Computed values

Sr2ZrFeO6 in Fm-3m / PBEsol (remark: doubtful) / volume: 12.0 Å³/atom
Ta4Ge3Sn in Pm / r2SCAN / volume: 19.0 Å³/atom
GaAlAsBi in Pmc21 / r2SCAN / volume: 27.2 Å³/atom
KNaSn2Bi2 in P4mm / PET-MAD-S 1.6 (machine-learned potential) / volume: 37.5 Å³/atom
InGa2AlSb2As2 in Cm, -1% uniaxial strain along [001] / PBEsol / volume: 26.8 Å³/atom
Hg5Zn2Te7 in I-4m2 / r2SCAN / volume: 33.4 Å³/atom
NiTaO4 in I-4m2 / HSE06 (remark: doubtful: a missing or small moment may come from starting with too little spin, or none) / volume: 11.4 Å³/atom
BaAgBiS3 in P21/m / PET-MAD-S 1.6 (machine-learned potential) / volume: 26.5 Å³/atom
SrMgIn2Al in I-4m2 / r²SCAN+SOC / volume: 26.2 Å³/atom
CoNi2Ga3 in P4/mmm, P = 8 GPa / r²SCAN+rVV10 / volume: 11.2 Å³/atom
LaRu in P63/mmc / PBEsol / volume: 24.6 Å³/atom
Sc2H2IBr3 in P3m1 / rVV10 / volume: 20.7 Å³/atom